Task: estimate the r2SCAN on HSE06 geometries result for La on Hf's site next to Si on Hf's site in HfZrO4 (space group Pc) (polar orthorhombic phase, Hf and Zr in alternate (001) planes, charge 0, spin 1/2, about C1 symmetry, nucleus: Hf with 7 O at 2.07 to 2.20 Å, 2.14 Å from the atom with the most spin) (remark: a lower, rearranged state exists; the isotropic part lacks core polarization).
Answer: Hf-177 isotropic HFCC -14.4 MHz and ¹⁷⁷Hf dipolar HFC A_dip (A∥ = A_iso + 2A_dip) -0.48 MHz

Task: estimate the RPBE//rev-vdW-DF2 result for Rh(Me-amd)(CO)2 adsorbed on Rh(111) precovered with 23.5 B per nm² (1.57 nm² cell, Me-amd: N,N'-dimethylacetamidinate) (remark: the same calculation in rev-vdW-DF2 missed its lab check on clean surfaces; the surface itself rearranges; an adsorbed state may be short-lived; the layer has a lower arrangement that the search missed; the search may have missed a lower arrangement of the layer).
Answer: chemisorption or physisorption energy (negative if bound) 0.08 eV

Q: What does r2SCAN+rVV10 give for the band of the umbrella of CH3 bonded to Si (2 modes per cell) at the reacting site after the step O-H* + SiMe3(NEt2) → O-SiMe2(NEt2)* + CH4 on amorphous SiO₂ with a surface OH density of 4.1 nm⁻² (1.5 nm² per periodic cell) (remark: such values missed their lab check in r2SCAN+rVV10; one small patch, and a learned potential made the glass; the product may have lower forms)?
A: The mean harmonic wavenumber weighted by IR intensity is 1276 cm⁻¹ and the ω_harm (D in place of H) is 1013 cm⁻¹.

Q: What does rev-vdW-DF2 give for the dissociation of adsorbed CH₃CHCHC(CH₃)O into adsorbed CH₃CCHC(CH₃)O and H on the Co/Si-terminated CoSi₂(110) surface (remark: this method missed its lab check)?
A: The forward activation barrier from the adsorbed reactant is 0.92 eV and the transition-state energy relative to the gas-phase reactant is -1.24 eV.

Q: What does HSE06 (relaxed in HSE06) give for O-site vacancy in 5:1 In:Si amorphous oxide (cation atomic ratio) (E_F at the CBM, referenced to ½O₂) (remark: a learned potential made the glass; not checked against measurements; some of its traps are shallow in r2SCAN, and may ionise in a larger cell)?
A: The std. dev. of formation energy over sites, q = 0 is 0.68 eV.

Q: What does LAK on r2SCAN geometries give for a Zn atom (bonded to 5 O; 2.51 Å from the defect) at an O vacancy holding one H (charge +1; as H on metal; the missing O was bonded to 1 In, 2 Ga and 1 Zn; nearest metals Ga at 1.9 Å, In at 2.4 Å, Zn at 2.5 Å, Ga at 2.6 Å and Ga at 3.5 Å) in amorphous In-Ga-Zn oxide (In:Ga:Zn = 3:2:1) (remark: such values missed their lab check; a learned potential made the glass)?
A: The zinc-67 quadrupolar coupling C_Q is 26.7 MHz.

Q: What does r²SCAN give for a Zr_Hf-S_O pair in m-HfO₂ (net charge +2, at the O lattice position having 3 Hf atoms 2.04 to 2.14 Å away) (remark: such values missed their lab check, which had only other elements)?
A: The initial-state chemical shift of the hafnium 4f binding energy for one atom 2.9 Å from the centre of the defect, referenced to the perfect lattice is 0.56 eV, the initial-state chemical shift of the hafnium 4f binding energy for one atom 3.0 Å from the centre of the defect, referenced to the perfect lattice is 0.45 eV and the initial-state chemical shift of the hafnium 4f binding energy for one atom 3.2 Å from the centre of the defect, referenced to the perfect lattice is 0.55 eV.

Q: What does LAK on r2SCAN geometries give for a Zn atom (bonded to 4 O; 3.94 Å from the defect) at an O vacancy with one H 4.1 Å away (charge -1; as H on metal; the missing O was bonded to 1 In and 3 Zn; the metals nearest to the vacant site are In at 1.4 Å, Zn at 1.8 Å, Zn at 2.1 Å, Zn at 2.7 Å and Zn at 3.3 Å) in amorphous oxide of In and Zn in the atomic ratio 1:3 (remark: such values missed their lab check; a learned potential made the glass; it may ionize in a larger cell; metals trap two of the electrons, and in HSE06 such forms are almost never as stable as charge +1)?
A: The zinc-67 quadrupolar coupling C_Q is 16.5 MHz.